Computed values

hydroxylated α-cristobalite SiO2(101) (single silanols, 4.9 OH/nm²), reaction O-SiCl3* + H2O + pyridine → O-SiCl2(OH)* + pyridine·HCl (co-reactant's ligand exchange; following O-H* + SiCl4 → O-SiCl3* + HCl; the grafted Si is bonded to one O of the surface), 1.63 nm² supercell
functional: HSE06-D3(BJ)//r²SCAN+rVV10
remark: r2SCAN+rVV10 missed its lab check on barriers; a higher saddle may lie on the way; the saddle covers only a later part of the step
activation energy from the adsorbed state: 0.25 eV
relative energy of the TS (separated reactants = 0): -1.51 eV
overall activation energy (maximum energy increase from any state to any later state, including desorption): 1.52 eV

(2×1) Ge(100) with one hydrogen atom chemisorbed on each atom of the surface dimers, etch step (*Ge)2(*GeH)GeH + HCl(g) → (*Ge)2GeHCl + *GeH2 (HCl breaking the Ge-Ge dimer bond), 1.28 nm² surface cell
functional: HSE06-D3(BJ)//r²SCAN+rVV10
remark: r2SCAN+rVV10 missed its lab check on barriers; a lower path may exist
activation energy from the adsorbed state: 1.55 eV
overall forward barrier (maximum energy rise between any two states in reaction order): 1.55 eV

H-terminated Si0.5Ge0.5(100)-(2×1) with one H per dimer atom, etch step (*Ge)2(*GeH)SiH + HCl(g) → (*Ge)(*GeH)SiHCl + *GeH (HCl breaking the Si-Ge back bond), fourfold-coordinated Si, initially 1.49 Å from H and 2.38/2.39/2.45 Å from its Ge neighbors, 2.38 Å bond dissociates, 1.22 nm² simulation cell
functional: r²SCAN+rVV10
remark: this method missed its lab check on barriers; a lower path may exist; one random arrangement of the alloy
activation energy from the adsorbed state: 1.38 eV
relative TS energy (separated reactants = 0): 1.18 eV
reverse activation energy: 1.22 eV
overall forward barrier (maximum energy rise between any two states in reaction order): 1.38 eV

β-Si3N4(0001) with 6.0 NH2 and 6.0 NH per nm², reaction Ta-N-H* + TaCl5 → Ta-N-TaCl4* + HCl (next cycle's ligand exchange; following N-H* + TaCl5 → N-TaCl4* + HCl and then N-TaCl4* + NH3 → N-TaCl3(NH2)* + HCl and then N-TaCl3(NH2)* + NH3 → N-TaCl2(NH2)2* + HCl and then N-TaCl2(NH2)2* + NH3 → N-TaCl(NH2)3* + HCl and then N-TaCl(NH2)3* + NH3 → N-Ta(NH2)4* + HCl; the grafted Ta is bonded to one NH of the surface), 1.50 nm² cell
functional: RPBE//r²SCAN+rVV10
remark: r2SCAN+rVV10 missed its lab check on barriers; a lower path may exist; the saddle may be that of another motion
activation energy from the adsorbed state: 0.74 eV
relative energy of the TS (separated reactants = 0): 0.06 eV
backward barrier from an intermediate: 0.26 eV
overall activation energy (maximum energy increase from any state to any later state, including desorption): 0.74 eV